First-principles data

1. Mg6NiIn2 (P-62m): r²SCAN formation enthalpy -0.13 eV per atom
2. ordered ScMg0.5Zn1.5 (P4/mmm): r²SCAN formation enthalpy -0.31 eV per atom
3. Rb2PaPuSe4 (P2/m): r²SCAN+rVV10 formation enthalpy -1.70 eV per atom
4. Ca2Pd2Bi3 (C2/m): r²SCAN+rVV10 formation enthalpy -0.59 eV per atom
5. AuInCrTe3 (Cmcm): r²SCAN+rVV10 formation enthalpy -0.28 eV per atom
6. Tb2ReB6 (Pbam): r²SCAN formation enthalpy -0.68 eV per atom
7. ordered Ca2In0.5Ga0.5 (C2/c): r²SCAN formation enthalpy -0.39 eV per atom
8. FePd4Au3 (P4/mmm): r²SCAN formation enthalpy -0.14 eV per atom
9. Rb3TcO3 (Cmcm): r²SCAN formation enthalpy -1.51 eV per atom
10. Mg2PtGa6 (C2/m): r²SCAN formation enthalpy -0.25 eV per atom
11. Sr2SeS (P4/nmm): r²SCAN+rVV10 formation enthalpy -2.43 eV per atom
12. MnHfSe4 (P2/m): r²SCAN+rVV10 formation enthalpy -1.06 eV per atom